First-principles data

Within r²SCAN, K(i) migration in bixbyite scandium sesquioxide (Ia-3, No. 206) (singly positive) is found to have a migration barrier (in all three dimensions) of 2.00 eV. Within r²SCAN with HSE06 band edges, the point defect Mg(Ga) in monocalcium gallate (P2_1/c, No. 14) (4e (0.24, 0.06, 0.37)) is found to have a transition level above valence band (+2/+1) of 0.83 eV, a transition level below conduction band (+2/+1) of 4.05 eV, a transition level above valence band (+1/0) of 0.93 eV, a transition level below conduction band (+1/0) of 3.95 eV, a transition level above valence band (0/-1) of 1.12 eV and a transition level below conduction band (0/-1) of 3.76 eV. Sr2FePtO6 (P21/c) was studied in r²SCAN, where its states at Fermi level with spin-orbit coupling equals 0.46 per eV per atom. a ZnAu2Ti(1 1 1) slab (Fm-3m, No. 225) (outermost layer half a layer of Zn, subsurface Au) was studied in r²SCAN, where its outer atoms move out from slab middle (Zn) equals -0.39 Å. Within r²SCAN with HSE06 band edges, the point defect S(F) in Au2MgF8 (P2_1/c, No. 14) (4e (0.43, 0.7, 0.28)) is found to have a transition level above valence band (+1/0) of 1.75 eV, a transition level below conduction band (+1/0) of 2.44 eV, a transition level above valence band (0/-1) of 3.58 eV and a transition level below conduction band (0/-1) of 0.60 eV. Within r²SCAN with HSE06 band edges, the point defect P(Si) in α-strontium metasilicate (C2/c, No. 15) (Wyck. 4e, frac. coords 0 0.83 0.25, defect's lowest-energy growth limit) is found to have a formation energy with Fermi level at valence band top (charge +1) of -3.04 eV and a formation energy with Fermi level at valence band top (charge -1) of 6.66 eV. Within r²SCAN+rVV10 with HSE06 band edges, Te vacancy in Ag2Al2Te3S (C2) (site 2a at 0 0.7 0) is found to have a transition level above valence band (+2/0) of 0.41 eV, a transition level below conduction band (+2/0) of 1.75 eV, a transition level above valence band (0/-1) of 1.38 eV, a transition level below conduction band (0/-1) of 0.77 eV, a transition level above valence band (-1/-2) of 1.67 eV and a transition level below conduction band (-1/-2) of 0.48 eV. V on Li's site in LiBeP (P4/nmm) was studied in r²SCAN with HSE06 band edges, where its emission width at 300 K (hole capture at charge 0) equals 0.34 eV. an ordered Sn0.875Ge0.125O2(0 1 0) slab (Immm, No. 71) (outermost layer 4 O, subsurface Sn7GeO8) was studied in r²SCAN, where its surface energy equals 1.30 J/m2. an ordered Ga0.75Al0.25N(0 0 1) slab (Pm, No. 6) (outermost layer GaN, subsurface AlN, from the bulk band edges) was studied in HSE06, where its electron affinity equals 2.64 eV. Within r²SCAN+rVV10, a MgCa3Te4(1 1 1) slab (P4/mmm, No. 123) (outermost layer CaTe, subsurface MgTe, from the bulk band edges) is found to have an electron affinity of 2.80 eV. Within r²SCAN+rVV10 with HSE06 band edges, the point defect Fe(In) in AlInTe3 (Cc, No. 9) is found to have an emission width at 300 K (electron capture at charge 0) of 0.21 eV. The point defect Br(Se) in 2H beta-gallium monoselenide was studied in r²SCAN+rVV10 with HSE06 band edges, where its emission width at 300 K (hole capture at charge 0) equals 0.45 eV. a rhombohedral perovskite lanthanum aluminium oxide(10-14) slab (outermost layer O, subsurface LaAlO, from the bulk band edges) was studied in HSE06, where its ionization energy equals 7.50 eV. a TiCu2S3(1 0 0) slab (C2/m, No. 12) (outermost layer Cu, subsurface S) was studied in r²SCAN, where its surface energy equals 0.44 J/m2. Within r²SCAN with HSE06 band edges, the point defect Si(C) in rhombohedral tetraboron carbide (R-3m, No. 166) (site at 0 0 0, multiplicity 3, Wyckoff letter a) (remark: further charges may be stable) is found to have a transition level above valence band (+1/0) of 0.90 eV and a transition level below conduction band (+1/0) of 1.63 eV. a CuAg2PSe4(0 0 1) slab (I-4, No. 82) (outermost layer Cu (out of AgCu), subsurface 2 Se, from the bulk band edges) was studied in HSE06, where its electron affinity equals 4.24 eV. Within HSE06, a nearest-neighbor C(O)–S(O) pair in quartz (silicon(IV) oxide) (P3_221, No. 154) (remark: C_O–S_O(-1) has rearranged away from the named sites) is found to have a transition level above valence band (0/-1) of 4.87 eV and a transition level below conduction band (0/-1) of 2.92 eV. a TaMgN2(1 0 1) slab (I4_1/amd, No. 141) (outermost layer MgN, subsurface TaN) was studied in r²SCAN, where its outer atoms move out from slab middle (Mg) equals 0.00 Å and its outer atoms move out from slab middle (N) equals -0.09 Å. Within r²SCAN, a double perovskite UMgBa2O6(1 1 0) slab (outermost layer half a layer of O, subsurface Ba2MgUO2, from the bulk band edges) is found to have an ionization energy of 6.25 eV. Within r²SCAN, a Sn5Cu6(1 0 2) slab (C2/c, No. 15) (outermost layer Sn, subsurface Cu6Sn3) is found to have a surface energy of 0.81 J/m2. Within r²SCAN with HSE06 band edges, Cr on Sc's site in wolframite-type ScNbO4 (P2/c) is found to have a unpaired electrons (charge +3) of 0.00, a unpaired electrons (charge +2) of 1, a unpaired electrons (charge +1) of 2, a unpaired electrons (charge 0) of 3, a unpaired electrons (charge -1) of 4 and a unpaired electrons (charge -2) of 5. Within r²SCAN with HSE06 band edges, the point defect H(i) in monoclinic aluminum orthoniobate (growth conditions most conducive to defect formation) is found to have a formation energy with Fermi level in mid gap of 0.14 eV. Within r²SCAN, a Ca4As2S(1 0 0) slab (I-42d, No. 122) (outermost layer half a layer of S, subsurface 2 Ca, from the bulk band edges) is found to have an electron affinity of 1.79 eV.